Computed values

[RPBE ΔSCF on r2SCAN+rVV10 geometries] bare θ-TaN(0001), ending in Ta, surface Ta atom (bonded to 3 N, and to 2 C, O and Mo of the adsorbate; level with the adsorbate-free surface's top heavy atom) beside reacted Mo(CO)6 (split into C5MoO5 (on Ta) and CO (on Ta)), coverage 1.12 per nm² (remark: its lab check passed, but had no case like this; the surface is metastable, as it has a lower form; other products may be lower): Ta 4f7/2 binding energy shift relative to the substrate peak = -0.14 eV